Computed values

amorphous InGaZnO4, Ga atom (bonded to 4 O; 3.84 Å from the defect) at interstitial H (charge -1; as H on metal; nearest metals In at 1.8 Å, In at 2.0 Å, Ga at 3.0 Å, Ga at 3.0 Å and In at 3.1 Å) by HSE06 on r²SCAN geometries (remark: such values missed their lab check; a learned potential made the glass; usually not the lowest form at this charge; includes a lasting rearrangement of the glass) -> quadrupole coupling C_Q of ⁷¹Ga 8.8 MHz